the prereaction complex for MoO₂Br₂(g) + Si(OSiH₃)₃(g) → MoO₂Br(g) + SiBr(OSiH₃)₃(g) (doublet; second reactant: a molecular model of an E′ centre, which is a threefold Si with an unpaired electron; surface modeled: silica) was studied in ωB97X-D3(BJ), where its relative entropy at 298 K and 1 bar (vs. separated reactants) equals -215.0 J/(mol K), its Mo–O distance for the extra bond between the two reactants equals 2.54 Å, its Mo-O Mayer bond order (extra bond between the reactants) equals 0.15, its net Hirshfeld charge on the first reactant moiety equals 0.06 e and its total spin population on the atoms of the first reactant equals 0.02.

the reactant complex of the gas-phase addition WOF4 + CH3OH → W(CH3O)(OH)F4 (singlet) was studied in ωB97X-D3(BJ), where its relative entropy at 298 K and 1 bar (vs. separated reactants) equals -150.7 J/(mol K) and its net Hirshfeld charge on the first reactant moiety equals -0.29 e.

Within ωB97X-D3(BJ), the post-reaction complex of the ligand exchange InF₃ + AlI₃ → InF₂I + AlFI₂ in the gas phase (singlet) is found to have a relative entropy at 298 K and 1 bar (vs. separated reactants) of -158.1 J/(mol K), an In–I distance for the extra bond between the two reactants of 2.71 Å, an In-I Mayer bond order (extra bond between the reactants) of 0.69, a F–Al distance for the extra bond between the two reactants of 1.74 Å, a F-Al Mayer bond order (extra bond between the reactants) of 0.77 and a net Hirshfeld charge on the first reactant moiety of -0.28 e.

Within ωB97X-D3(BJ), the post-reaction complex of the ligand exchange MoCl₅ + SiH(CH₃)₃ → MoHCl₄ + SiCl(CH₃)₃ in the gas phase (doublet) is found to have a relative entropy at 298 K and 1 bar (vs. separated reactants) of -163.9 J/(mol K), a net Hirshfeld charge on the first reactant moiety of -0.19 e and a total spin population on the atoms of the first reactant of 1.02.

Within ωB97X-D3(BJ), the reactant complex of the gas-phase reaction Ru(EtCp)(dmpd) + Si(OH)4 → Ru(OSi(OH)3)(EtCp) + Hdmpd (singlet; second reactant: a molecular model of a silanol, in a model with no Si-H; surface modeled: silica; Hdmpd: 2,4-dimethyl-1,3-pentadiene, dmpd: 2,4-dimethylpentadienyl) is found to have a relative entropy at 298 K and 1 bar (vs. separated reactants) of -177.9 J/(mol K) and a net Hirshfeld charge on the first reactant moiety of 0.07 e.

the product-side complex on the gas-phase pathway from MoF₆ + Si(NH₂)₄ to Mo(NH₂)F₅ + SiF(NH₂)₃ (singlet; second reactant: a molecular model of an amino group; surface modeled: silicon nitride) was studied in ωB97X-D3(BJ), where its relative entropy at 298 K and 1 bar (vs. separated reactants) equals -127.7 J/(mol K) and its net Hirshfeld charge on the first reactant moiety equals -0.29 e.

Within ωB97X-D3(BJ), the reactant complex of the gas-phase reaction Hf(CH3)2Cp2 + Si(O)(OSiH3)2 → Hf(OSi(OSiH3)2(cyclo[CHCHCHCHCH]))(CH3)2Cp (singlet; second reactant: a molecular model of a silanone, which is an Si=O; surface modeled: silica) is found to have a relative entropy at 298 K and 1 bar (vs. separated reactants) of -184.4 J/(mol K) and a net Hirshfeld charge on the first reactant moiety of 0.33 e.

Within ωB97X-D3(BJ), the reactant complex of the gas-phase reaction MoH2Cp2 + C6H5OH → MoH(OC6H5)Cp2 + H2 (singlet; second reactant: a molecular model of a phenolic hydroxyl; surface modeled: an oxidised carbon mask, or a resist) is found to have a relative entropy at 298 K and 1 bar (vs. separated reactants) of -158.1 J/(mol K) and a net Hirshfeld charge on the first reactant moiety of 0.09 e.